First-principles data

cubic perovskite BaMoO3 (Pm-3m) by PBEsol → electronic density of states near the Fermi level (within about 0.2 eV) 0.368 states/eV per atom, Hill-averaged shear modulus G<sub>H</sub> 101.5 GPa, Hill-averaged Young's modulus 260.0 GPa, C<sub>11</sub> 364.3 GPa, C<sub>12</sub> 114.4 GPa, C<sub>44</sub> 88.30 GPa [measured: shear modulus = 94 GPa (cubic perovskite)]